Calculated properties

## monoclinic rubidium potassium indium iodide (Rb2KInI4) (space group P2/m)
r2SCAN meta-GGA results
formation energy: -1.53 eV/atom

## cubic Zn-Rh compound Zn7Rh (space group Fm-3m)
HSE12s+SOC results
remark: doubtful
density of states within about 0.2 eV of the Fermi level: 0.292 states/eV per atom